Computed values

According to WC, the (110) surface of TiRuCoGe in F-43m (8.4 Å film) has a work function φ of 4.42 eV.
According to DFT-PBEsol, the (100) surface of Ti2W2CN in I-4m2 (6.3 Å film) (remark: doubtful: this method may have relaxed the cell to another structure than the given one) has a work function φ of 4.15 eV.
At the DFT-r2SCAN level, the (110) surface plane of cubic MgZrPdAg in F-43m, no. 216 (slab thickness = 4.6 Å) shows a work function φ of 4.01 eV.
At the TM level, the (11-20) surface plane of hexagonal Be2Hf in P6/mmm, no. 191 (slab thickness = 11.3 Å) shows a work function φ of 4.38 eV.
At the DFT-r2SCAN level, the (110) surface plane of tetragonal HfTiMoPd in P4mm, no. 99 (slab thickness = 6.8 Å) shows a work function φ of 4.25 eV.
According to DFT-r2SCAN, the (110) surface plane of orthorhombic RuB2 (ruthenium diboride) in Pmmn, no. 59 (slab thickness = 4.9 Å) has a work function φ of 5.26 eV.
According to DFT-HSE06, the (110) surface plane of cubic Ti2MoCu in Fm-3m, no. 225 (slab thickness = 4.3 Å) has a work function φ of 4.19 eV.
According to DFT-PBEsol, the (110) surface plane of orthorhombic MoReS2Te2 in Imm2, no. 44 (slab thickness = 15.0 Å) has a work function φ of 4.76 eV.
According to N12, the (110) surface plane of tetragonal Hf5Zn3 in P4/mmm, no. 123 (slab thickness = 11.3 Å) has a work function φ of 3.91 eV.
According to DFT-PBEsol, the (110) surface of HfPd2Cu in P4/mmm (7.1 Å film) has a work function φ of 4.46 eV.
According to vdW-DF2, the (100) surface of MnFe7 in I4/mmm (9.9 Å film) has a work function φ of 4.67 eV.
At the WC level, the (110) surface plane of cubic ZrRhCuIn in F-43m, no. 216 (slab thickness = 6.8 Å) shows a work function φ of 3.81 eV.